First-principles data

Within HSE06+SOC, Ba<sub>4</sub>BiPO [I4mm] is found to have a undoped Seebeck coefficient (300 K) of -39 μV/K. Within r2SCAN+SOC, negative charge carriers (e⁻) in Ba<sub>2</sub>Ge [Pnma] (remark: The undoped crystal's own electrons and holes change the coefficient by 10 μV/K or more up to 10¹⁸ per cm³ at 300 K, up to 10¹⁹ at 600 K and up to 10²⁰ at 900 K, and the second set's often at heavier doping and lower temperature too. Those values hang on the gap, and on giving electrons and holes the same relaxation time. r2SCAN usually makes a gap too narrow. HSE06 gives these bands a gap of 0.33 eV) is found to have a highest power factor over relaxation time (with a coefficient of at least 100 microvolt per K, 900 K) of 17 ×10¹⁰ W/(m K² s).